DFT results

[r²SCAN] hafnium tantalum carbide (Hf3Ta2C5) [Immm, No. 71]: shear modulus = 219 GPa, Young's modulus = 523 GPa